Within HSE, the (100) surface of CaNbO3 [Pnma] (8.5 Å film) is found to have a calculated electronic band gap of 0.00 eV. Within optB88-vdW, the Zr3TiRh4 (110) surface [P4/mmm, tetragonal] (11.0 Å thick) is found to have a calculated electronic band gap of 0.00 eV. Na2CuCl3 [I4/mmm, tetragonal] was studied in HSE, where its calculated electronic band gap equals 3.19 eV. NiBi [Cmcm, orthorhombic] was studied in r2SCAN+rVV10, where its calculated electronic band gap equals 0.00 eV. In the lab, NiBi (B8_1, P63/mmc) shows a band gap of 0 eV (a metal, no gap). A film, in (100) orientation, of Pd4AgSn (~8 Å thick, indexed on the ordered crystal's axes, outermost Pd replaced by Au) was studied in HSE12, where its calculated electronic band gap equals 0.00 eV. Within PBEsol+DMFT, Co7Ni2 [P-31m, trigonal] is found to have a calculated electronic band gap of 0.00 eV. Within r²SCAN, the SrIr2Si2 (100) surface [I4/mmm, tetragonal] (12.3 Å thick) is found to have a calculated electronic band gap of 0.00 eV. Within HSE, Y4Mg6Si3Ge [P1, triclinic] is found to have a calculated electronic band gap of 0.00 eV.